Simulation summary

Task: estimate the DFT (r2SCAN) result for a single F atom in the ruthenium vacancy (V_Ru), shifted away from the vacancy centre, in AlRu (Pm-3m, no. 221) (CsCl type structure, 108-site supercell).
Answer: intermediate eigenvalue of the elastic dipole tensor 3.8 eV and largest eigenvalue of the elastic dipole tensor 4.8 eV